Computed values

## AlCu (#166)
WC results
density of states N(E) averaged over approximately E$_{F}$ ± 0.2 eV: 0.330 states/eV per atom
mean Fermi speed: 9.209 10⁵ m/s

## SSeI$_{4}$ (#65), pressure: 1 GPa
rev-vdW-DF2 results
atomic volume: 36 A^3/atom

## In$_{3}$ClBr$_{2}$ (#187)
DFT-PBEsol results
minimum optical phonon frequency ω$_{min}$ at the Γ point (imaginary modes negative): 23.10 cm-1

## ordered Mg$_{0.5}$Cd$_{0.5}$S (#160), +2% (0001) biaxial strain, out-of-plane dimension fixed
PET-OMat-S (machine-learned potential) results
E(ε) − E(0): 7.472 meV per atom
half-trace of the in-plane stress tensor (compression negative): 2.327 GPa

## BaH$_{2}$ (#194)
PBE+D3(BJ) results
remark: doubtful: it includes the strain energy of another functional's geometry
E$_{form}$: -0.6 eV/atom
observed: BaH2 (Pnma): formation enthalpy = -177 kJ/mol (298 K)

## ordered Hf$_{0.5}$Ti$_{0.5}$S$_{2}$ (#10)
PBE+D3(BJ) results
atomic volume: 20 A^3/atom

## ordered Ge$_{0.75}$Si$_{0.25}$O$_{2}$ (#12)
optB88-vdW results
electron band mass: 0.29 m₀

## MgCdZn2O4 (Amm2)
DFT-PBE results
a-axis length: 3.355 angstrom
unit-cell edge length b: 7.994 angstrom
unit cell dimension c: 8.369 angstrom
density ρ: 4.905 g/cm^3
⟨d$_{NN}$⟩: 2.015 angstrom
smallest first-neighbour distance of zinc: 1.994 angstrom

## W$_{2}$SO$_{9}$ (#65)
BLYP results
density of states N(E) averaged over approximately E$_{F}$ ± 0.4 eV: 0.266 states/eV per atom

## AsGaSe$_{2}$Te, free-standing 2D crystal, +3% equibiaxial in-plane strain
DFT (LDA) results
E(ε) − E(0): 14.47 meV per atom
average in-plane stress (tensile positive): 2.952 N/m

## Al$_{3}$NP$_{2}$ (#156)
DFT-PBEsol results
remark: without LO-TO splitting
top zone-centre optical mode: 666 cm-1

## layered LiCoO2 (R-3m)
DFT-PBE results
remark: doubtful
relative permittivity ε$_{r}$ (electronic contribution, averaged over directions): 8.434

## ZnGePAs (#24), +2% uniaxial strain parallel to [010]
HSE06@PBE results
calculated VBM–CBM gap: 1.2 eV

## WCrSe$_{4}$ (#187)
DFT-PBE results
electron band mass: 1.43 m₀

## ZnSnO$_{3}$ (#160), (0001)-plane biaxial strain: +1.2%
hybrid DFT (HSE06) results
calculated VBM–CBM gap: 1.3 eV
observed: ZnSnO3 (phase not stated): band gap = 3.5 eV (1e+20 carriers per cm³)

## ordered CsCl$_{0.5}$Br$_{0.5}$ (#166)
DFT-PBEsol results
minimum optical phonon frequency ω$_{min}$ at the Γ point (imaginary modes negative): 47.38 cm-1
relative permittivity ε$_{r}$ (electronic contribution, averaged over directions): 2.583
long-wavelength refractive index n$_{∞}$ averaged over polarisation directions: 1.607
refractive index difference n$_{e}$ − n$_{o}$: 0.000

## LuGa$_{3}$ (#221), under uniaxial strain of +4.5% in the [111] direction, other dimensions fixed
WC results
density of states N(E) averaged over approximately E$_{F}$ ± 0.2 eV: 0.386 states/eV per atom
mean Fermi speed: 7.705 10⁵ m/s

## ordered Sn$_{0.25}$Si$_{0.25}$Ge$_{0.5}$ (#156), (0001)-plane biaxial strain: +2%
DFT (LDA) results
out-of-plane strain ε$_{⊥}$ for the (0001) orientation: -0.704 %

## cubic BaTiO$_{3}$, +1% uniaxial strain parallel to [001]
DFT (LDA) results
density ρ: 6.243 g/cm^3
⟨d$_{NN}$⟩: 2.139 angstrom
smallest first-neighbour distance of barium: 2.787 angstrom
longest center-to-vertex distance in the Ba coordination polyhedron: 2.805 angstrom
average strain perpendicular to the loading direction: -0.251 %
observed: unstrained BaTiO3 (cubic, Pm-3m): density = 6.02 g/cm³

## tetragonal WSi$_{2}$, -3.6% (001) biaxial strain, out-of-plane dimension fixed
DFT-PBE results
density of states N(E) averaged over approximately E$_{F}$ ± 0.2 eV: 0.102 states/eV per atom
E(ε) − E(0): 65.90 meV per atom
half-trace of the in-plane stress tensor (compression negative): -23.37 GPa

## MnZn (#221), (110)-plane biaxial strain: +1%
WC results
net magnetic moment μ: 1.4 μ_B/atom

## beta-Ge3N4 (P63/m), +1% biaxial strain in the (0001) plane
PET-OMat-S (machine-learned potential) results
atomic volume: 13 A^3/atom

## SnMgO2 (P4/nmm)
MACE-MPA-0 (machine-learned potential) results
remark: doubtful: it includes the strain energy of another functional's geometry
E$_{form}$: -1.9 eV/atom

## TaW$_{2}$MoP$_{4}$ (#38)
DFT (r2SCAN) results
density of states N(E) averaged over approximately E$_{F}$ ± 0.2 eV: 0.363 states/eV per atom

## ordered W$_{0.25}$Mo$_{0.75}$Se$_{2}$ (#25), (010)-plane biaxial strain: +0.75%
GLLB-SC results
remark: doubtful
electron band mass: 0.69 m₀

## Al2S3 (Cc), -4.5% biaxial strain in the (001) plane, other dimensions held
DFT-PBEsol results
E(ε) − E(0): 26.35 meV per atom
half-trace of the in-plane stress tensor (compression negative): -5.120 GPa

## RuIr (#123)
PW91 results
atomic volume: 14 A^3/atom

## glaserite-type K$_{1.5}$Na$_{0.5}$SeO$_{4}$ (#164), +1.5% uniaxial strain parallel to [1-100]
DFT (r2SCAN) results
remark: without LO-TO splitting
top zone-centre optical mode: 929 cm-1

## ZrSnSe$_{3}$Te, free-standing 2D crystal
hybrid DFT (HSE06) results
remark: doubtful: this k-mesh is coarse for a metal
work function: 5.4 eV

## MgSc2O4 (Fd-3m)
PW91 results
atomic volume: 12 A^3/atom

## CdSnS2 (Pmm2), on the lattice of PbSnS2
MACE-MPA-0 (machine-learned potential) results
minimum optical phonon frequency ω$_{min}$ at the Γ point (imaginary modes negative): -100.3 cm-1

## Cu2Mn2AsSb (P21/m)
SevenNet-0 (machine-learned potential) results
E$_{form}$: 0.0 eV/atom